Simulation summary

| crystal | space group | case | method | strain energy [meV atom⁻¹] | mean in-plane stress (negative in compression) [GPa] |
|---|---|---|---|---|---|
| rock-salt InN | Fm-3m | -0.8% biaxial strain in the (110) plane | DFT-PBEsol | 1.864 | -3.002 |
| ordered MgS0.5Se0.5 | R-3m | ε_biax = -3% in the (0001) plane | BEEF-vdW | 17.40 | -4.984 |
| AuCsF6 | R-3m | ε_biax = +1% in the (0001) plane | DFT-PBEsol | 0.309 | 0.257 |
| wurtzite ZnTe | - | ε_biax = +0.75% in the (10-10) plane | r2SCAN+D3(BJ) | 0.967 | 0.731 |